We ran PET-MAD-S 1.6 (machine-learned potential) on tetragonal MgCu2GeTe4 (I-4) and found that its elastic constant C44 is 26.67 GPa, its Poisson's ratio (Hill average) is 0.327, its longitudinal speed of sound in a polycrystal is 3.707 km/s, its transverse speed of sound in a polycrystal is 1.880 km/s and its elastic Debye temperature is 205.5 K.